compound; space group; system; theory; remark; result
α-cristobalite SiO2(101) with 4.9 single silanols per nm²; -; "Hf atom (in a molecule with no bond to the surface; bonded to 3 N and 5 C) of intact adsorbed HfCp(NMe2)3, coverage 0.61 per nm²"; r2SCAN on r2SCAN+rVV10 geometries; -; "Bader charge on Hf in the ground state 2.28 e; q_Bader(Hf) with the core hole (hole charge included) 2.23 e; adsorbate's uptake of Bader electrons in response to core ionisation (overstates the charge transfer) 0.07"
bare m-HfO2(-111) surface; -; "surface Hf atom (bonded to 6 O, and to S of the adsorbate; 1.1 Å below the adsorbate-free surface's top heavy atom) beside intact adsorbed EtSH, adsorbed at an areal density of 0.76/nm²"; r2SCAN on r2SCAN+rVV10 geometries; at best metastable, as a reacted form is lower; "Bader charge on Hf in the ground state 2.62 e; q_Bader(Hf) with the core hole (hole charge included) 2.71 e"
ZrHfO4; Pc; fluorine incorporated on the oxygen sublattice paired with nitrogen incorporated on the oxygen sublattice, polar orthorhombic phase, alternating Hf/Zr (001) layers, charge state 0, at the O site coordinated by 2 Zr (2.04–2.16 Å) and 1 Hf (2.13 Å) and the O site coordinated by 2 Hf (2.12–2.24 Å) and 2 Zr (2.15–2.26 Å); r²SCAN; -; "Hf Bader charge (one atom, 1.8 Å from the defect center) 2.62 e; Zr Bader charge (one atom, 1.8 Å from the defect center) 2.60 e; O Bader charge (one atom, 2.4 Å from the defect center) -1.34 e; Zr Bader charge (one atom, 2.7 Å from the defect center) 2.63 e; q_Bader(O) averaged over 2 atoms 2.7 Å from the defect center -1.33 e; O Bader charge (one atom, 2.9 Å from the defect center) -1.33 e"
Si(100)-(2×1), with one H on each dimer atom; -; "Hf atom (in Br3Hf; bonded to 3 Br, and to Si of the surface) of the adsorbed product of the step Si-H* + HfBr4 → Si-HfBr3* + HBr, coverage 0.85 per nm²"; r2SCAN on r2SCAN+rVV10 geometries; the product may have lower forms; Bader charge on Hf in the ground state 1.97 e